DFT results

* reaction Ti(CH3)2(Cp)* → Ti(CH3)(Cp)* + CH3* on Si-terminated C49-TiSi2(021) (axes a < c < b): r2SCAN+rVV10//rev-vdW-DF2 (remark: this method puts whole depositions too far uphill) ΔE of reaction with adsorbates at infinite separation -1.38 eV
* the reaction HCN* → CN* + H* on Rh(111): r2SCAN+rVV10//rev-vdW-DF2 (remark: not checked against measurements; the slab's lower magnetic state isn't used) ΔE of reaction with adsorbates at infinite separation -0.11 eV
* bond-breaking step that turns adsorbed CHCCHC into adsorbed CCHCC plus hydrogen adatom on Al/Ir-terminated IrAl(110): optB88-vdW//rev-vdW-DF2 (remark: not checked against measurements) ΔE of reaction with adsorbates at infinite separation 0.46 eV
* bare AlAs(110) surface, reaction N (adatom) + As (top layer) → N (top layer) + As (adatom) (an adatom's exchange into the top layer), surface cell area 1.36 nm²: rev-vdW-DF2//r2SCAN+rVV10 (remark: not checked against measurements) reaction energy -1.16 eV, reaction energy to the product at the most stable site found -1.31 eV
* splitting of surface-bound SiClOC(CH3)(CHC(CH3)(O)) into acac* and SiCl* on the Co/Si-terminated (100) facet of CoSi, acac: acetylacetonate: rev-vdW-DF2 (remark: not checked against measurements) ΔE of reaction with adsorbates at infinite separation 0.35 eV
* the reaction CH3N(CH3)CH2CN(CH3)CH3* → CH3N(CH2)CH2CN(CH3)CH3* + H* on Co(0001): r2SCAN+rVV10//rev-vdW-DF2 (remark: not checked against measurements) ΔE of reaction with adsorbates at infinite separation -0.13 eV
* elementary step IrH(CO)3* + * → Ir(CO)3* + H* on Ir(111): optB88-vdW//rev-vdW-DF2 (remark: this method puts whole depositions too far uphill) ΔE of reaction with adsorbates at infinite separation -0.17 eV
* TiN(100) (clean surface), reaction C2H3O2* → CH3* + CO2 at a full inhibitor layer of acetic acid (bound by AcOH → C2H3O2* + ½ H2; 5.6 per nm²), 1.78 nm² surface unit cell: RPBE//r2SCAN+rVV10 (remark: r2SCAN+rVV10 missed its lab check on layers' densities and losses) energy of reaction to the adsorbed products 2.24 eV, reaction energy ΔE, products fully separated 1.84 eV, ΔE_des (gaseous product) -0.40 eV